First-principles data

With r2SCAN+rVV10, we obtain for In6NP4As (#146) (ε_biax = -1% in the (0001) plane) an energy relative to the unstrained cell of 2.354 meV/atom and a mean in-plane stress, positive in tension of -1.603 GPa.